{"formula": "Ca6O8Sn", "sg": "Fm-3m, #225", "case": "phosphorus atom occupying an oxygen lattice site (6-fold site), 1 of 16 replaced", "xc": "r²SCAN", "substitution energy [eV]": 8.27}
{"formula": "Ge3Ti5", "sg": "P6_3/mcm, #193", "case": "vanadium atom occupying a titanium lattice site (8-fold site), 1 of 20 replaced", "xc": "r²SCAN", "substitution energy [eV]": 0.32}
{"formula": "Cu4InTb", "sg": "F-43m, #216", "case": "silver atom occupying a copper lattice site, 1 of 16 replaced", "xc": "SevenNet-l3i5 (machine-learned potential)", "substitution energy [eV]": 0.26}
{"formula": "MgS4SnTl2", "sg": "I-42m, #121", "case": "bismuth atom occupying a tin lattice site, 1 of 4 replaced", "xc": "MACE-MPA-0 (machine-learned potential)", "substitution energy [eV]": 1.25}